DFT results

| Crystal | Symmetry | System | Method | Remark | Result |
|---|---|---|---|---|---|
| monoclinic HfO2 | P21/c | Mn on Hf's site, net spin 4 μB at charge +1 and 3 μB at charge 0 | HISS | the spin is unsure; the host also self-traps holes; such barriers missed their lab check, and real ones can be far lower | classical capture barrier from the configuration-coordinate curves (hole capture at charge 0) 0.01 eV; Marcus capture barrier (hole capture at charge 0) 0.02 eV |
| oxygen vacancy (V_O) close to the interface between amorphous HfO2 and amorphous InGaZn4O7 | - | 1.8 Å into the amorphous HfO2 from interface 2, total charge +2, reaction: H in the O vacancy + H on a nearby anion → the vacancy + H2 | HISS | one path at one site in one model; the products have a lower arrangement; not checked against measurements | reverse barrier 0.75 eV; reaction energy (final less initial state) 0.43 eV |
| Si0.5Ge0.5(100)-(2×1), with one H on each dimer atom | - | O atom (in C2H2F3O2; bonded to H and C) of reacted CF3COOH (turned into C2H2F3O2 (with H from the slab, on Si)), coverage 0.82 per nm² | r2SCAN on r2SCAN+rVV10 geometries | one random arrangement of the alloy; other products may be lower | Bader charge of O (ground state) -1.19 e; Bader charge of O (with the core hole, counting its charge) -0.85 e; adsorbate's gain of Bader electrons with the core hole (which overstates the charge transfer) 0.14 |
| surface reaction MoO(N(CH3)2)(ads) → Mo(N(CH3)2)(ads) + O(ads) on Mo(321) | - | - | harmonic transition-state theory on optB88-vdW//rev-vdW-DF2 | the same calculation in rev-vdW-DF2 missed its lab check on barriers | log10 of the forward rate constant in s⁻¹ (200 °C) 7.0; log10 of the forward rate constant in s⁻¹ (300 °C) 8.0; log10 of the forward rate constant in s⁻¹ (400 °C) 8.8; log10 of the backward rate constant in s⁻¹ (300 °C, per site at unit coverages) 8.3 |
| clean W(110) surface | - | reaction WCl5 → WCl4* + Cl* at a full inhibitor layer of (dimethylamino)trimethylsilane (bound by SiMe3(NMe2) → SiC5H14N* + ½ H2; 2.0 per nm²), less one molecule per cell,, cell footprint 1.48 nm² | optB88-vdW//r2SCAN+rVV10 | not checked against measurements; from a constrained structure, not a true saddle | transition-state energy (relative to the separated reactants) -6.01 eV; activation barrier (from the adsorbed state) 0.18 eV |
| cubic AlSb | F-43m, #216 | glide on (111) with slip vector 1/6[11-2], glide set, n = 2×10²⁰ cm⁻³ | PBEsol on r2SCAN geometries | not checked against measurements | unstable stacking fault energy (relaxed only along the normal) 1093 mJ/m²; fault energy after the whole slip (relaxed only along the normal) 20.6 mJ/m² |
| gas-phase dissociative electron attachment e⁻ + TaCl(OMe) → Ta(OMe)⁻ + Cl | - | - | r2SCAN-D4//ωB97X-D3(BJ) | not checked against measurements; a ground state's spin is unsure | thermochemical threshold energy at 0 K 5.17 eV |
| reaction HfO(OH)(g) → HfO(g) + OH(g) | - | - | r2SCAN-D4//ωB97X-D3(BJ) | not checked against measurements | bond dissociation energy at 0 K 5.15 eV |
| electron-attachment-induced fragmentation of vapor-phase SF2Cl into SFCl⁻ and neutral F | - | - | B2GP-PLYP-D3(BJ)//ωB97X-D3(BJ) | not checked against measurements | thermochemical threshold energy at 0 K 0.20 eV |
| the gas-phase ion-pair formation e⁻ + PH2 → PH⁺ + H⁻ + e⁻ | - | - | r2SCAN-D4//ωB97X-D3(BJ) | not checked against measurements | thermochemical threshold energy at 0 K 12.96 eV |
| gaseous MnMe(CO) | - | name: carbonyl(methyl)manganese | ωB97M-V//ωB97X-D3(BJ) | a structure keeps a stray imaginary mode | change in the cation's energy on relaxing from the neutral's geometry -0.62 eV |
| gas-phase dissociative electron attachment e⁻ + Mo(EtCp)(CO)(NO) → Mo(EtCp)(CO)⁻ + NO | - | - | B2GP-PLYP-D3(BJ)//ωB97X-D3(BJ) | not checked against measurements; a ground state's spin is unsure; spin-contaminated; an electronic state is unsure | thermochemical threshold energy at 0 K 3.27 eV |